Calculated properties

When CaO3Ti (perovskite, Pnma) is measured, the refractive index is 2.38 (at 589 nm, mean index). DFT (r2SCAN) gives CaO₃Ti in P4/mbm an E_onset (α = 10 μm⁻¹) of 3.127 eV, an optical reflectivity at a wavelength of 589 nm of 18.91 %, a refractive index at 589 nm of 2.539, a k at 589 nm of 0.000, a refractive index at 193 nm of 1.780 and a k at 193 nm of 0.919. DFT (PBEsol) predicts that ThTeF2 in Pmmn has a G_VRH of 40.66 GPa, an E_VRH of 107.5 GPa, a Poisson's ratio (Voigt–Reuss–Hill average) of 0.322, a polycrystalline P-wave velocity of 4.220 km s⁻¹ and a transverse acoustic velocity vT in polycrystalline form of 2.160 km s⁻¹. r²SCAN+D3(BJ) predicts that BrH₃Pb in Cmc2₁ has a directionally averaged hole effective mass (harmonic mean) of 1.146 m₀. PET-MAD-S 1.6 (machine-learned potential) gives BIn₃Sb₄ in P4/mmm an E_form of 0.4 eV per atom. MACE-MPA-0 (machine-learned potential) predicts that K5AuP2 in R-3m has a G_VRH of 8.43 GPa, an E_VRH of 22.36 GPa, a second-order elastic constant C11 of 37.40 GPa, a second-order elastic constant C12 of 18.32 GPa, a second-order elastic constant C13 of 8.18 GPa and a second-order elastic constant C33 of 48.49 GPa. DFT (LDA) gives C₂H₇N₃O₂ in P1̄ a computed min. direct gap of 3.635 eV. Experiment gives LiO3Ta (R3c) a longitudinal speed of sound of 6.19 km/s, a transverse speed of sound of 3.6 km/s and a Debye temperature of 504 K (single crystal, from elastic constants, tantalum-rich crystal, from measured elastic constants). Experiment gives LiO3Ta (trigonal, R3c) a Poisson's ratio of 0.207 (298 K, Hill average of single-crystal elastic constants). DFT (PBEsol) predicts that cubic perovskite LiO₃Ta has a Poisson's ratio (Voigt–Reuss–Hill average) of 0.278, a polycrystalline P-wave velocity of 7.396 km s⁻¹, a transverse acoustic velocity vT in polycrystalline form of 4.099 km s⁻¹ and an elastic Debye temperature θD of 591.8 K. PET-MAD-S 1.6 (machine-learned potential) gives C₂Cu₂N₂SSe in Pm a B0 of 49 GPa.